Relaxed structures from a DFT study of a Ga vacancy near the interface of SiO2 on GaN(1-100)

They can include metastable forms and reference structures, such as a clean host or a free molecule. Learned potentials proposed many of the starting structures, and made any amorphous part.

A periodic cell (Ga79H4N80O70Si35, charge +1), relaxed in r2SCAN:
268
Lattice="12.7344 0 0 0 10.3688 0 -0.7418 0.9081 25.2844" pbc="T T T"
Ga 10.559 2.792 0.322
Ga 1.742 2.944 0.391
N 10.879 4.688 0.381
N 10.678 9.846 0.541
N 1.662 10.033 0.463
N 1.401 4.807 0.606
N 4.573 4.884 0.627
Ga 10.932 8.001 0.638
Ga 1.374 8.154 0.584
N 7.709 4.635 0.692
Ga 7.756 8.065 0.672
Ga 4.665 2.938 0.825
Ga 4.544 8.119 0.782
N 4.645 10.071 0.776
N 7.703 10.033 0.868
Ga 7.707 2.731 0.978
Ga 12.471 5.463 1.443
N 12.614 1.938 1.482
Ga 9.318 5.4 1.547
Ga 2.979 0.298 1.64
N 12.618 0.814 1.629
N 2.997 2.282 1.646
Ga 6.174 5.485 1.645
Ga 2.985 5.555 1.592
N 9.342 7.319 1.632
N 12.547 7.429 1.616
Ga 9.389 0.2 1.69
N 9.425 2.173 1.72
N 6.163 7.42 1.669
N 2.914 7.469 1.668
Ga 6.159 0.273 1.809
N 6.121 2.22 1.857
N 12.507 4.809 3.332
N 2.963 4.834 3.419
N 9.355 4.782 3.416
Ga 9.387 2.832 3.517
Ga 2.967 2.879 3.481
N 6.154 4.825 3.484
Ga 6.161 8.026 3.514
Ga 9.35 7.991 3.456
Ga 12.528 8.042 3.459
Ga 2.944 8.063 3.489
N 2.912 10.025 3.48
N 9.415 9.951 3.521
Ga 6.157 2.875 3.626
N 6.152 9.976 3.596
Ga 12.519 2.957 3.719
Ga 1.38 5.473 4.348
Ga 1.262 0.194 4.393
Ga 7.795 0.238 4.445
Ga 4.523 0.266 4.446
N 10.975 2.149 4.415
N 1.363 2.184 4.378
N 4.524 2.224 4.442
N 7.795 2.2 4.44
Ga 7.766 5.442 4.393
Ga 4.551 5.468 4.398
Ga 10.921 5.453 4.357
N 1.359 7.415 4.424
N 4.536 7.414 4.415
N 7.766 7.386 4.416
N 10.957 7.392 4.405
Ga 11.069 10.523 4.404
N 1.364 4.791 6.179
N 4.558 4.807 6.228
N 7.762 4.793 6.226
N 10.94 4.78 6.19
N 1.372 9.977 6.245
Ga 1.383 2.833 6.263
Ga 7.768 2.84 6.273
Ga 10.927 2.822 6.283
Ga 4.555 2.854 6.271
Ga 1.374 8.026 6.282
Ga 4.548 8.029 6.267
Ga 7.758 8.018 6.262
Ga 10.955 8.012 6.269
N 4.544 9.979 6.259
N 7.762 9.969 6.266
N 10.952 9.962 6.26
Ga 2.958 5.439 7.147
N -0.21 2.191 7.162
N 2.963 2.198 7.153
N 6.162 2.202 7.153
N 9.349 2.191 7.19
Ga 6.164 5.436 7.155
Ga 9.352 5.423 7.163
Ga 12.519 5.426 7.158
N -0.197 7.375 7.215
N 2.958 7.388 7.205
N 6.148 7.385 7.165
N 9.362 7.372 7.163
Ga -0.204 10.6 7.195
Ga 2.961 10.611 7.178
Ga 6.151 10.611 7.159
Ga 9.354 10.603 7.173
Ga -0.224 2.834 9.004
Ga 2.965 2.837 8.987
Ga 6.165 2.84 8.996
Ga 9.339 2.833 9.041
N -0.221 4.789 8.99
N 2.953 4.794 8.969
N 6.168 4.793 8.987
N 9.353 4.782 8.996
Ga 6.142 8.017 9.014
Ga 9.368 8.014 9.004
N -0.204 9.96 9.012
N 2.958 9.969 8.998
N 6.144 9.967 8.978
N 9.351 9.969 8.998
Ga -0.179 8.012 9.081
Ga 2.958 8.024 9.074
N 1.372 2.173 9.865
N 4.568 2.182 9.867
N 10.932 2.195 9.947
Ga 4.559 5.44 9.884
Ga 7.765 5.404 9.943
Ga 1.37 5.453 9.92
N 7.761 7.356 9.864
Ga 4.554 10.59 9.921
Ga 7.733 10.62 9.886
Ga 10.942 10.603 9.93
N 7.737 2.208 9.954
Ga 10.928 5.41 9.962
N 4.551 7.388 9.986
N 10.951 7.363 9.959
Ga 1.383 10.576 9.958
N 1.403 7.396 10.088
Ga 4.552 2.841 11.674
Ga 1.376 2.864 11.65
N 1.358 4.826 11.722
N 4.559 4.798 11.681
Ga 7.77 8.028 11.657
N 10.945 9.947 11.738
N 4.531 9.953 11.734
N 7.719 9.974 11.68
Ga 7.709 2.829 11.825
Ga 10.939 2.843 11.794
N 7.783 4.77 11.795
N 10.905 4.79 11.805
Ga 10.956 7.998 11.79
N 1.386 9.927 11.774
Ga 4.572 8.019 11.862
Ga 1.414 8.008 12.041
N 2.95 2.22 12.524
N -0.165 2.14 12.617
N 6.248 7.327 12.617
Ga 9.321 10.577 12.61
N 6.087 2.133 12.724
N 9.333 2.142 12.65
Ga 2.982 5.409 12.664
Ga 6.145 5.373 12.661
N 9.318 7.413 12.657
Ga -0.205 10.54 12.71
Ga 6.133 10.54 12.68
Ga 2.962 10.61 12.736
Ga -0.216 5.363 12.762
Ga 9.338 5.433 12.815
N -0.244 7.315 12.918
N 3.097 7.361 13.12
H 9.36 2.42 13.634
Si 2.892 2.857 14.172
O 2.879 4.444 14.163
O 5.991 4.401 14.187
O 6.091 9.527 14.199
O 9.158 9.764 14.202
H 2.894 10.271 14.21
Si 0.032 2.752 14.254
Si 5.756 2.829 14.335
O -0.194 4.334 14.261
Si 6.37 7.955 14.27
Si 9.215 8.169 14.27
O -0.228 9.607 14.281
Si 12.15 8.067 14.531
O 9.456 5.003 14.58
O 1.505 2.288 14.784
O 4.271 2.347 14.826
Si 3.63 7.468 14.913
O 7.827 7.584 14.9
O 10.604 7.738 14.949
O 5.208 7.062 14.954
O 11.643 1.913 15.055
O 6.673 2.131 15.428
O 3.687 8.909 15.697
O 0.169 7.377 15.771
O 2.851 6.436 15.875
Si 9.352 4.694 16.158
O 7.894 4.117 16.515
Si 11.371 2.289 16.602
O 10.381 3.532 16.607
Si 7.278 2.674 16.822
O 8.271 1.456 17.112
O 0.046 2.729 17.249
O 9.61 5.877 17.224
Si 3.892 9.171 17.303
O 10.797 1.03 17.431
Si 0.094 7.592 17.392
Si 2.78 6.418 17.511
O 0.395 9.172 17.582
O 2.791 10.304 17.663
O 1.237 6.593 17.962
O 3.62 7.72 17.989
O 5.284 9.636 18.018
O 6.312 2.904 18.078
Si 9.364 1.055 18.189
O 3.418 5.106 18.2
O 11.468 7.299 18.192
Si 1.429 10.005 18.489
Si 10.108 6.532 18.608
Si 0.422 2.523 18.807
O 9.032 9.994 18.78
O 0.807 0.986 19.07
O 8.915 7.483 19.131
O 1.62 3.494 19.152
O 9.379 2.208 19.331
O 4.131 2.769 19.338
Si 3.103 4.003 19.356
Si 5.716 2.535 19.521
Si 5.623 9.831 19.621
O 11.914 2.948 19.726
O 1.81 9.034 19.699
Si 8.549 8.88 19.827
O 6.02 1.004 19.89
O 10.425 5.581 19.911
O 6.939 8.97 20.054
Si 10.581 2.373 20.408
O 4.311 9.502 20.54
O 6.334 3.435 20.734
O 3.252 7.168 20.826
Si 2.901 8.73 20.825
O 10.916 0.887 20.921
O 3.187 4.599 20.852
O 8.154 5.315 21.154
O 5.481 5.868 21.227
O 9.436 9.068 21.19
Si 9.755 5.058 21.294
O 10.078 3.478 21.476
Si 6.668 4.799 21.526
Si 3.876 5.879 21.508
O 12.065 8.937 21.758
Si 10.732 9.882 21.752
O 2.075 9.037 22.174
O 10.339 5.753 22.687
Si 0.585 9.229 22.782
O 3.476 5.838 23.098
O 0.369 10.834 23.055
O 6.671 4.697 23.16
O 10.545 10.393 23.267
O 2.72 1.019 23.676
O 8.196 11.123 23.677
O 5.473 11.196 23.843
O 8.267 6.622 23.933
Si 9.874 6.49 24.056
O 5.632 6.862 24.136
Si 9.73 0.981 24.237
Si 1.172 1.259 24.177
O 0.782 2.845 24.247
Si 6.888 5.876 24.233
O 0.515 8.393 24.17
O 10.153 2.567 24.289
Si 4.038 6.671 24.349
Si 4.066 1.385 24.449
O 10.479 7.907 24.401
Si 6.91 1.238 24.503
O 3.47 8.145 24.515
H 7.085 8.759 24.452
O 4.113 2.986 24.554
O 7.102 2.81 24.687
H 0.658 6.171 24.966

A periodic cell (Ga79H4N80O70Si35, charge +1), relaxed in r2SCAN:
268
Lattice="12.7344 0 0 0 10.3688 0 -0.7418 0.9081 25.2844" pbc="T T T"
N 10.881 4.665 0.384
Ga 10.744 2.729 0.453
N 10.639 9.796 0.547
N 4.565 4.855 0.638
Ga 10.905 7.954 0.599
Ga 1.393 8.094 0.581
N 1.601 9.985 0.601
N 7.705 4.608 0.69
N 1.394 4.717 0.692
Ga 7.739 8.037 0.66
Ga 4.571 2.909 0.812
Ga 4.535 8.081 0.777
N 4.626 10.033 0.789
Ga 1.301 2.748 0.877
Ga 7.697 2.703 0.942
N 7.666 10.004 0.853
Ga 12.475 5.41 1.398
Ga 9.319 5.364 1.527
N 12.533 7.36 1.543
Ga 6.166 5.445 1.637
Ga 2.962 5.49 1.586
N 9.328 7.288 1.621
Ga 9.341 0.187 1.659
Ga 2.994 0.276 1.674
N 9.414 2.145 1.713
N 2.988 2.227 1.724
N 2.917 7.419 1.678
N 6.157 7.386 1.665
Ga 6.139 0.273 1.794
N 6.1 2.212 1.848
N 12.512 0.189 2.087
N 12.544 10.014 3.1
Ga 12.585 2.843 3.23
N 12.513 4.837 3.339
N 2.99 4.819 3.444
N 9.35 4.776 3.411
Ga 12.538 7.674 3.385
Ga 9.342 7.958 3.435
Ga 9.384 2.84 3.49
Ga 3.02 2.876 3.511
N 6.163 4.813 3.49
Ga 2.964 8.018 3.488
Ga 6.166 7.997 3.5
N 9.348 9.928 3.5
N 2.999 9.979 3.511
Ga 6.168 2.866 3.608
N 6.16 9.948 3.582
Ga 10.934 5.39 4.348
Ga 7.748 0.234 4.441
N 1.376 2.235 4.388
N 7.805 2.19 4.44
N 11.023 2.207 4.355
Ga 1.384 5.403 4.352
Ga 7.771 5.431 4.389
Ga 4.567 5.455 4.407
N 1.369 7.39 4.417
N 4.552 7.398 4.429
N 7.77 7.375 4.417
N 10.952 7.376 4.387
Ga 4.598 0.255 4.464
Ga 10.74 0.336 4.502
Ga 1.621 0.369 4.532
N 4.566 2.206 4.479
Ga 1.369 2.868 6.245
Ga 10.971 2.855 6.227
N 1.374 4.81 6.202
N 4.571 4.805 6.243
N 7.773 4.793 6.229
N 10.946 4.799 6.198
Ga 10.963 8.006 6.239
N 1.377 9.977 6.238
N 10.966 9.97 6.226
Ga 7.783 2.841 6.268
Ga 4.573 2.854 6.29
Ga 1.38 8.013 6.263
Ga 4.562 8.024 6.271
Ga 7.764 8.015 6.256
N 4.56 9.977 6.28
N 7.77 9.97 6.267
N 2.96 2.203 7.15
Ga -0.198 0.261 7.182
N -0.205 2.205 7.156
N 6.184 2.202 7.167
N 9.385 2.2 7.165
Ga -0.21 5.441 7.159
Ga 2.971 5.444 7.152
Ga 6.177 5.435 7.16
Ga 9.359 5.429 7.161
N -0.194 7.394 7.203
N 2.962 7.397 7.202
N 6.16 7.386 7.17
N 9.376 7.383 7.153
Ga 2.99 10.622 7.211
Ga 6.166 10.616 7.177
Ga 9.348 10.617 7.19
Ga -0.218 2.846 8.998
Ga 2.97 2.846 8.984
Ga 6.179 2.847 9.002
Ga 9.357 2.842 9.024
N -0.214 4.801 8.989
N 2.962 4.802 8.975
N 6.179 4.798 8.993
N 9.362 4.79 8.994
Ga 6.152 8.02 9.017
Ga 9.379 8.017 8.998
N -0.198 9.972 8.992
N 2.964 9.972 9.01
N 6.156 9.97 8.99
N 9.363 9.974 8.996
Ga -0.172 8.023 9.074
Ga 2.964 8.026 9.074
N 1.376 2.182 9.861
N 4.576 2.188 9.865
N 7.757 2.214 9.949
N 10.941 2.204 9.943
Ga 4.568 5.445 9.886
Ga 7.776 5.41 9.944
Ga 1.377 5.461 9.92
N 7.774 7.362 9.863
Ga 4.565 10.598 9.93
Ga 7.745 10.629 9.893
Ga 10.954 10.615 9.928
Ga 10.936 5.418 9.961
N 4.559 7.395 9.984
N 10.96 7.372 9.954
Ga 1.385 10.587 9.957
N 1.406 7.405 10.082
Ga 1.382 2.873 11.648
Ga 4.558 2.848 11.672
N 1.365 4.834 11.721
N 4.566 4.805 11.682
Ga 7.78 8.035 11.656
N 4.538 9.96 11.738
N 7.73 9.981 11.682
N 10.954 9.954 11.732
Ga 7.721 2.836 11.822
Ga 10.947 2.851 11.791
N 7.791 4.777 11.794
N 10.913 4.797 11.802
Ga 10.964 8.004 11.788
N 1.389 9.934 11.769
Ga 4.579 8.025 11.861
Ga 1.419 8.015 12.039
N 2.956 2.226 12.521
N -0.158 2.147 12.612
N 9.344 2.149 12.649
N 6.255 7.335 12.614
Ga 9.332 10.585 12.611
N 6.095 2.142 12.716
Ga 2.988 5.417 12.664
Ga 6.153 5.381 12.66
N 9.327 7.419 12.654
Ga -0.198 10.549 12.711
Ga 6.142 10.548 12.682
Ga 2.966 10.617 12.735
Ga -0.209 5.369 12.763
Ga 9.346 5.438 12.814
N -0.237 7.321 12.915
N 3.102 7.371 13.113
H 9.371 2.43 13.633
Si 2.897 2.863 14.169
O 2.883 4.449 14.159
O 5.994 4.41 14.184
O 6.1 9.535 14.198
O 9.168 9.769 14.201
H 2.891 10.274 14.208
Si 0.037 2.756 14.253
Si 5.762 2.837 14.328
O -0.19 4.338 14.26
Si 6.376 7.962 14.268
Si 9.223 8.174 14.268
O -0.222 9.611 14.278
Si 12.156 8.071 14.53
O 9.459 4.996 14.573
O 1.511 2.293 14.782
O 4.278 2.352 14.818
O 5.211 7.071 14.948
Si 3.633 7.48 14.909
O 7.834 7.588 14.895
O 10.61 7.74 14.946
O 11.65 1.906 15.042
O 6.683 2.136 15.413
O 3.689 8.916 15.697
O 0.174 7.379 15.767
O 2.848 6.443 15.859
Si 9.358 4.684 16.152
O 7.897 4.117 16.514
Si 11.366 2.266 16.593
O 10.379 3.512 16.59
Si 7.269 2.677 16.817
O 8.243 1.448 17.117
O 9.627 5.868 17.21
O 0.035 2.692 17.254
Si 3.894 9.166 17.309
O 10.774 1.002 17.4
Si 0.096 7.589 17.39
Si 2.781 6.413 17.495
O 0.401 9.167 17.583
O 2.793 10.297 17.675
O 1.239 6.585 17.951
O 3.626 7.708 17.983
O 5.29 9.631 18.01
O 6.281 2.922 18.053
Si 9.352 1.05 18.179
O 3.418 5.091 18.164
O 11.469 7.298 18.187
Si 1.432 9.99 18.503
Si 10.107 6.531 18.597
Si 0.42 2.502 18.812
O 9.021 9.999 18.787
O 0.804 0.966 19.09
O 1.625 3.475 19.123
O 8.905 7.482 19.099
O 9.389 2.222 19.298
Si 3.094 4.016 19.344
O 4.134 2.791 19.376
Si 5.721 2.549 19.512
Si 5.63 9.844 19.612
O 11.92 2.938 19.738
O 1.822 9.001 19.695
Si 8.545 8.87 19.82
O 6.045 1.016 19.858
O 10.419 5.582 19.9
O 6.936 8.969 20.054
Si 10.569 2.377 20.401
O 4.31 9.554 20.527
O 6.361 3.438 20.717
O 3.13 4.671 20.813
O 10.873 0.893 20.926
Si 2.902 8.796 20.858
O 3.262 7.243 20.957
O 8.145 5.342 21.138
O 5.462 5.855 21.215
O 9.447 9.037 21.174
Si 9.741 5.061 21.282
O 10.049 3.478 21.46
Si 6.666 4.806 21.514
Si 3.863 5.893 21.528
O 12.086 9.001 21.758
Si 10.714 9.884 21.753
O 2.072 9.229 22.168
O 10.333 5.738 22.673
Si 0.58 9.325 22.803
O 6.676 4.689 23.145
O 3.486 5.777 23.116
O 0.274 10.896 23.172
O 10.486 10.369 23.267
O 8.158 11.105 23.682
O 2.589 1.085 23.801
O 5.4 11.141 23.837
O 8.265 6.601 23.943
Si 9.872 6.45 24.051
O 5.623 6.835 24.148
O 0.542 8.425 24.148
Si 9.696 0.97 24.245
Si 6.884 5.854 24.233
Si 1.039 1.314 24.333
O 10.121 2.547 24.333
Si 4.027 6.63 24.36
O 10.476 7.875 24.37
H 7.081 8.736 24.44
Si 6.847 1.205 24.481
Si 4.01 1.37 24.467
O 0.613 2.861 24.535
O 3.458 8.108 24.509
O 4.142 2.962 24.564
O 7.011 2.774 24.66
H 0.706 5.863 24.981

A periodic cell (Ga79H4N80O70Si35, charge +2, net moment 1 μB), relaxed in r2SCAN:
268
Lattice="12.7344 0 0 0 10.3688 0 -0.7418 0.9081 25.2844" pbc="T T T"
Ga 10.537 2.778 0.29
Ga 1.766 2.94 0.364
N 10.868 4.669 0.364
N 10.688 9.834 0.543
N 1.661 10.023 0.46
N 1.411 4.795 0.585
N 4.573 4.887 0.621
Ga 10.923 7.988 0.61
Ga 1.388 8.142 0.558
N 7.705 4.636 0.684
Ga 7.754 8.068 0.654
Ga 4.673 2.945 0.812
Ga 4.549 8.122 0.767
N 4.651 10.072 0.761
N 7.705 10.036 0.855
Ga 7.705 2.734 0.966
Ga 12.462 5.413 1.393
Ga 9.313 5.399 1.528
Ga 2.989 0.301 1.617
N 12.625 1.877 1.607
N 3.002 2.282 1.639
Ga 6.175 5.49 1.633
Ga 2.989 5.559 1.576
N 9.341 7.318 1.622
N 12.548 7.38 1.569
Ga 9.388 0.202 1.669
N 12.642 0.752 1.736
N 9.428 2.171 1.717
N 6.165 7.425 1.66
N 2.916 7.472 1.662
Ga 6.163 0.277 1.792
N 6.124 2.222 1.852
N 12.506 4.811 3.325
N 2.973 4.846 3.41
N 9.346 4.793 3.406
Ga 12.53 7.786 3.411
Ga 9.339 7.987 3.44
Ga 2.991 2.901 3.465
Ga 9.367 2.854 3.501
N 6.154 4.835 3.477
Ga 6.162 8.026 3.504
Ga 2.956 8.063 3.477
N 2.944 10.03 3.467
N 9.384 9.953 3.508
Ga 6.159 2.887 3.617
N 6.153 9.978 3.581
Ga 12.52 2.949 3.696
Ga 4.558 0.279 4.448
Ga 7.764 0.251 4.447
N 1.383 2.229 4.39
N 4.53 2.233 4.441
N 7.792 2.209 4.439
N 10.959 2.188 4.427
Ga 1.398 5.449 4.354
Ga 10.903 5.431 4.362
Ga 4.56 5.479 4.399
Ga 7.759 5.452 4.393
N 1.366 7.416 4.417
N 4.538 7.424 4.413
N 7.766 7.395 4.414
N 10.95 7.392 4.397
Ga 1.454 0.298 4.475
Ga 10.881 0.252 4.485
N 1.365 4.812 6.186
N 4.558 4.819 6.225
N 7.763 4.804 6.224
N 10.938 4.8 6.196
N 1.373 9.987 6.247
Ga 1.387 2.866 6.29
Ga 4.559 2.867 6.275
Ga 7.765 2.853 6.278
Ga 10.925 2.853 6.309
Ga 1.374 8.028 6.284
Ga 4.552 8.038 6.269
Ga 7.756 8.027 6.264
Ga 10.956 8.015 6.271
N 4.546 9.992 6.257
N 7.761 9.981 6.264
N 10.953 9.971 6.265
N -0.21 2.208 7.163
N 2.965 2.209 7.156
N 6.162 2.212 7.155
N 9.348 2.202 7.194
Ga 6.165 5.445 7.162
Ga 9.344 5.437 7.174
Ga 12.518 5.444 7.17
Ga 2.967 5.454 7.157
N -0.197 7.393 7.21
N 2.958 7.404 7.2
N 6.148 7.396 7.164
N 9.363 7.387 7.159
Ga -0.203 10.624 7.206
Ga 2.981 10.626 7.205
Ga 6.152 10.623 7.172
Ga 9.334 10.617 7.2
Ga -0.224 2.846 9.02
Ga 2.968 2.849 9
Ga 6.165 2.85 9.005
N -0.222 4.8 8.99
N 2.953 4.804 8.971
N 6.168 4.802 8.987
N 9.352 4.792 8.998
Ga 6.141 8.025 9.022
Ga 9.368 8.02 9.013
N -0.204 9.972 9.009
N 2.958 9.976 9.005
N 6.144 9.975 8.981
N 9.351 9.976 9.005
Ga 9.336 2.845 9.056
Ga -0.178 8.024 9.092
Ga 2.958 8.031 9.083
N 1.372 2.181 9.867
N 4.569 2.189 9.871
N 10.931 2.204 9.949
Ga 4.561 5.448 9.894
Ga 1.371 5.463 9.928
N 7.761 7.364 9.865
Ga 4.557 10.599 9.935
Ga 7.73 10.629 9.901
Ga 10.943 10.613 9.942
N 7.736 2.215 9.958
Ga 7.763 5.412 9.953
Ga 10.927 5.419 9.971
N 4.551 7.396 9.986
N 10.952 7.372 9.959
Ga 1.382 10.586 9.97
N 1.401 7.405 10.087
Ga 4.553 2.846 11.684
Ga 1.376 2.87 11.66
N 1.357 4.832 11.723
N 4.558 4.803 11.684
Ga 7.77 8.034 11.665
N 4.531 9.958 11.741
N 7.719 9.979 11.687
N 10.945 9.953 11.742
Ga 7.707 2.836 11.837
Ga 10.939 2.85 11.805
N 7.781 4.776 11.797
N 10.905 4.796 11.806
Ga 10.957 8.003 11.799
N 1.385 9.932 11.778
Ga 4.571 8.024 11.872
Ga 1.415 8.014 12.055
N 2.95 2.224 12.528
N -0.165 2.145 12.618
N 6.247 7.332 12.619
Ga 9.322 10.583 12.621
N 6.086 2.137 12.728
N 9.333 2.147 12.655
Ga 2.981 5.414 12.67
Ga 6.144 5.379 12.67
N 9.318 7.417 12.658
Ga -0.205 10.546 12.722
Ga 6.132 10.545 12.693
Ga 2.961 10.615 12.745
Ga -0.217 5.368 12.77
Ga 9.337 5.437 12.821
N -0.244 7.319 12.919
N 3.094 7.365 13.12
H 9.36 2.427 13.639
Si 2.89 2.861 14.179
O 2.875 4.447 14.164
O 5.989 4.404 14.19
O 6.09 9.529 14.204
O 9.156 9.766 14.208
H 2.891 10.269 14.217
Si 0.03 2.754 14.26
Si 5.755 2.832 14.344
O -0.197 4.336 14.263
Si 6.368 7.956 14.276
Si 9.214 8.171 14.277
O -0.225 9.606 14.285
Si 12.151 8.067 14.539
O 9.451 4.992 14.577
O 1.503 2.288 14.786
O 4.269 2.349 14.828
Si 3.628 7.468 14.921
O 7.827 7.582 14.901
O 11.639 1.907 15.048
O 5.205 7.06 14.951
O 10.604 7.737 14.95
O 6.673 2.128 15.429
O 3.688 8.91 15.698
O 0.17 7.368 15.771
O 2.851 6.433 15.878
Si 9.347 4.684 16.156
O 7.888 4.113 16.518
Si 11.363 2.275 16.599
O 10.368 3.514 16.6
Si 7.277 2.667 16.826
O 8.265 1.444 17.111
O 0.034 2.721 17.246
O 9.617 5.871 17.213
Si 3.892 9.169 17.307
O 10.792 1.011 17.421
Si 0.095 7.584 17.394
Si 2.781 6.413 17.515
O 0.399 9.164 17.576
O 2.792 10.303 17.667
O 1.237 6.584 17.964
O 3.617 7.718 17.991
O 5.287 9.63 18.016
O 6.312 2.896 18.082
Si 9.361 1.038 18.183
O 3.423 5.102 18.204
O 11.468 7.293 18.194
Si 1.427 10.001 18.486
Si 10.108 6.522 18.6
Si 0.418 2.515 18.802
O 9.03 9.98 18.779
O 0.798 0.978 19.066
O 1.618 3.486 19.137
O 8.913 7.467 19.128
O 9.383 2.191 19.326
O 4.128 2.757 19.338
Si 3.1 3.992 19.35
Si 5.712 2.522 19.522
Si 5.625 9.82 19.619
O 11.915 2.938 19.733
O 1.804 9.031 19.7
Si 8.547 8.864 19.823
O 6.02 0.992 19.894
O 10.42 5.561 19.898
O 6.939 8.956 20.055
Si 10.58 2.359 20.405
O 4.313 9.487 20.538
O 6.326 3.421 20.74
O 3.239 7.155 20.82
Si 2.902 8.72 20.814
O 10.913 0.877 20.933
O 3.179 4.583 20.851
O 8.146 5.306 21.153
O 5.473 5.86 21.223
O 9.435 9.05 21.189
Si 9.746 5.039 21.277
O 10.067 3.461 21.473
Si 6.659 4.79 21.516
Si 3.867 5.866 21.496
O 12.068 8.919 21.748
Si 10.731 9.862 21.743
O 2.083 9.029 22.172
O 10.332 5.736 22.674
Si 0.588 9.212 22.764
O 3.474 5.831 23.093
O 0.366 10.815 23.052
O 6.659 4.696 23.158
O 10.553 10.356 23.271
O 2.716 1.024 23.674
O 8.212 11.119 23.673
O 5.482 11.21 23.831
O 8.262 6.626 23.931
Si 9.868 6.479 24.03
O 5.63 6.872 24.137
Si 9.749 0.961 24.23
Si 1.164 1.248 24.166
O 0.759 2.83 24.244
Si 6.881 5.879 24.218
O 0.517 8.374 24.157
O 10.19 2.544 24.29
Si 4.034 6.672 24.334
Si 4.07 1.39 24.432
O 10.486 7.885 24.391
H 7.091 8.762 24.435
Si 6.923 1.243 24.486
O 4.117 2.991 24.545
O 3.459 8.142 24.511
O 7.14 2.813 24.68
H 0.666 6.161 24.946
